At the DFT (r2SCAN) level, YAc(AsO₄)₂ (I4̄) shows a heat of formation of -2.58 eV atom⁻¹.
At the r2SCAN+U level, Ca₂TiVO₆ (C2/m) shows a heat of formation of -3.18 eV atom⁻¹.
At the DFT (r2SCAN) level, SrCu2Ge (P63/mmc) shows a heat of formation of -0.29 eV atom⁻¹.
According to r2SCAN+rVV10, Cs₃Pr₂ErTe₆ (C2/m) has a heat of formation of -1.67 eV atom⁻¹.
According to DFT (r2SCAN), NiAuSn (Pnma) has a heat of formation of -0.15 eV atom⁻¹.
At the DFT (r2SCAN) level, SrZnB₂O₅ (C2) shows a heat of formation of -2.61 eV atom⁻¹.
According to DFT (r2SCAN), CaAuP (Pnma) has a heat of formation of -0.91 eV atom⁻¹.
According to DFT (r2SCAN), Ir4PdAl5 (P4/mmm) has a heat of formation of -1.01 eV atom⁻¹.
According to DFT (r2SCAN), HgZrTeO₆ (P3̄1c) has a heat of formation of -1.73 eV atom⁻¹.
According to DFT (r2SCAN), Mg2Ni2Zn (Immm) has a heat of formation of -0.16 eV atom⁻¹.
According to DFT (r2SCAN), PdCuAl3 (Cmc21) has a heat of formation of -0.41 eV atom⁻¹.
According to r2SCAN+rVV10, NbVSe₄ (P2/m) has a heat of formation of -0.91 eV atom⁻¹.
At the DFT (r2SCAN) level, AgPd₄O₈ (C2/m) shows a heat of formation of -0.39 eV atom⁻¹.
At the r2SCAN+U level, K4CuZn3F12 (I4/mmm) shows a heat of formation of -2.73 eV atom⁻¹.
At the DFT (r2SCAN) level, Ti3NbSn2 (P-3m1) shows a heat of formation of -0.38 eV atom⁻¹.
At the r2SCAN+rVV10 level, Cs₂InGaS₄ (Fddd) shows a heat of formation of -1.18 eV atom⁻¹.
At the DFT (r2SCAN) level, Ca₂IrIn₈ (P4/mmm) shows a heat of formation of -0.41 eV atom⁻¹.
At the DFT (r2SCAN) level, NiRuAl₂ (Fm3̄m) shows a heat of formation of -0.73 eV atom⁻¹.
According to DFT (r2SCAN), K₃SrCm₂O₆ (C2/m) has a heat of formation of -2.58 eV atom⁻¹.
At the DFT (r2SCAN) level, Y₄PtGa₃ (Pmm2) shows a heat of formation of -0.87 eV atom⁻¹.
According to DFT (r2SCAN), Na3HfV2Se6 (C2/m) has a heat of formation of -1.34 eV atom⁻¹.
At the r2SCAN+rVV10 level, Mg3InBi (P-1) shows a heat of formation of -0.10 eV atom⁻¹.
According to DFT (r2SCAN), ZrMo₂B₄ (Immm) has a heat of formation of -0.68 eV atom⁻¹.
According to r2SCAN+U, Ba₃NiRu₂O₉ (P3̄m1) has a heat of formation of -2.15 eV atom⁻¹.
According to r2SCAN+rVV10, CsPbHoBr6 (P312) has a heat of formation of -1.75 eV atom⁻¹.
At the r2SCAN+U level, CsNa2NpI8 (P2/m) shows a heat of formation of -1.22 eV atom⁻¹.
At the r2SCAN+rVV10 level, TlCdPS4 (P21/m) shows a heat of formation of -0.51 eV atom⁻¹.
At the DFT (r2SCAN) level, CaNi₄Sn₁₂ (Im3̄) shows a heat of formation of -0.14 eV atom⁻¹.
At the r2SCAN+rVV10 level, InSb₃ (Cmcm) shows a heat of formation of -0.03 eV atom⁻¹.
According to DFT (r2SCAN), YNi₄Rh (Cmmm) has a heat of formation of -0.33 eV atom⁻¹.
At the r2SCAN+U+rVV10 level, FeICl₅ (C2/c) shows a heat of formation of -0.55 eV atom⁻¹.
According to DFT (r2SCAN), Na₆HgCl₈ (Fm3̄m) has a heat of formation of -1.83 eV atom⁻¹.